Simulation summary

- aluminum nitride, P replacing Al (PAl), charge -3, spin 1/2, about C1 symmetry, nucleus: Al with 4 N at 1.86 to 1.96 Å and 1 P at 2.43 Å, 2.43 Å from the atom with the most spin: r²SCAN on HSE06 geometries (remark: this charge is never the stable one) quadrupole coupling eQVzz/h of ²⁷Al -5.25 MHz, net spin on the atom (in its Voronoi cell) 0.080 electrons
- alpha-Al2O3 (R-3c), C on O's site next to a vacancy of O, charge -1, spin 1/2, about C1 symmetry, nucleus: Al with 5 O at 1.86 to 1.97 Å, with the most spin: r²SCAN on HSE06 geometries quadrupole coupling eQVzz/h of ²⁷Al 3.44 MHz, net spin on the atom (in its Voronoi cell) 0.291 electrons
- quartz (silica) (P3_221), Al–vacancy defect pair (AlSi–VO), charge 0, spin 1/2, about C1 symmetry, nucleus: Al with 3 O at 1.67 to 1.69 Å, part of the defect, 3.09 Å from the atom with the most spin: r²SCAN on HSE06 geometries (remark: this charge is never the stable one) quadrupole coupling eQVzz/h of ²⁷Al 25.2 MHz, net spin on the atom (in its Voronoi cell) 0.154 electrons
- monoclinic HfO2 (P21/c), Al on Hf's site, charge +1, spin 1, about C1 symmetry, nucleus: Al with 6 O at 1.84 to 2.10 Å, part of the defect, 2.1 Å from the atom with the most spin: PBEsol on HSE06 geometries (remark: a lower, rearranged state exists) quadrupole coupling eQVzz/h of ²⁷Al 5.24 MHz, net spin on the atom (in its Voronoi cell) -0.008 electrons